Simulation summary

- AgCaMnP [P4/nmm, tetragonal]: r2SCAN cell volume per atom 20.0 Å³ per atom
- GeLiPdY [F-43m, cubic]: r2SCAN cell volume per atom 17.1 Å³ per atom
- Al2InMgSr [Imm2, orthorhombic]: r2SCAN cell volume per atom 24.9 Å³ per atom
- Al9Co2La [P6/mmm, hexagonal]: r2SCAN cell volume per atom 17.1 Å³ per atom
- La2ScPt3Ge4 [P-4m2]: r2SCAN cell volume per atom 20.3 Å³ per atom
- B6Ba7GeO18 [R-3, rhombohedral]: r2SCAN cell volume per atom 14.5 Å³ per atom
- Br3CaSbYb2 [P4/mmm, tetragonal]: r2SCAN+rVV10 cell volume per atom 31.1 Å³ per atom
- Au2BaInMg [I-4m2, tetragonal]: r2SCAN cell volume per atom 25.7 Å³ per atom
- Br8CeCsHg2 [P-1, triclinic]: r2SCAN+rVV10 cell volume per atom 36.1 Å³ per atom
- Pd3InAl [P21/m]: r2SCAN cell volume per atom 16.4 Å³ per atom
- C11H9ClN4O4 [P-1, triclinic]: r2SCAN+rVV10 cell volume per atom 10.0 Å³ per atom
- YAs3O9 [Cc]: r2SCAN cell volume per atom 16.3 Å³ per atom
- Pt2AuSi4 [R-3m]: r2SCAN cell volume per atom 16.6 Å³ per atom
- Li2MgO4Pb [I-4m2, tetragonal]: r2SCAN cell volume per atom 10.4 Å³ per atom
- AgCl6Co2Cs [C2/c, monoclinic]: r2SCAN+U+rVV10 cell volume per atom 27.1 Å³ per atom
- AgCuY3 [Cmcm, orthorhombic]: r2SCAN cell volume per atom 24.6 Å³ per atom